When lutetium on the hafnium site (Lu_Hf) in monoclinic hafnium dioxide in P21/c (charge +1, spin 1, about C1 symmetry, nucleus: Hf with 7 O at 2.04 to 2.23 Å, 2.14 Å from the atom with the most spin) is calculated with PBEsol on HSE06 geometries (remark: a lower, rearranged state exists), the integrated spin magnetization in the atom's Voronoi volume is -0.010 electrons.